First-principles data

r²SCAN+rVV10 run on Ag3SiTe4 (I-42m) finished: Ag 4d PDOS at EF (states/eV/Ag atom) = 0.33, Si 3p PDOS at EF (states/eV/Si atom) = 0.046, Te 5s PDOS at EF (states/eV/Te atom) = 0.006, Te 5p PDOS at EF (states/eV/Te atom) = 1.15